Computed values

At the rVV10 level, a C atom occupying a S lattice site (C_S) (6-fold site) in Bi3S2Te [P-3m1, No. 164] (1 out of 12) shows a theoretical energy gap between occupied and unoccupied states of 0.000 eV. According to HSE06+D3(BJ), Pt substituting for Sb (site 3 of 3) in SbTe [P-3m1] (1 in 18) has a theoretical energy gap between occupied and unoccupied states of 0.000 eV. According to BLYP, a Ru atom occupying a Ga lattice site (Ru_Ga) (site 2 of 2) in Ga2In5P7 [R3m, No. 160] (1 out of 6) has a theoretical energy gap between occupied and unoccupied states of 0.000 eV. At the HSE12 level, Ta substituting for Mo (site 3 of 3) in WMo3Se4Te4 [Pmm2] (1 in 6) (remark: doubtful: the k-points may have missed a band edge, or a crossing of bands) shows a theoretical energy gap between occupied and unoccupied states of 0.516 eV.